First-principles data

formula & symmetry & case & theory & density of states N(E) averaged over approximately E$_{F}$ ± 0.2 eV [states/eV per atom] & strain-induced change in total energy [meV atom⁻¹] & avg. in-plane stress (+ = tension) [GPa] \\
\hline
HgNiYGe$_{2}$ & I$\bar{4}$m2 & biaxially strained by +0.75% in the (001) plane & DFT-PBEsol & 0.258 & 0.948 & 0.985 \\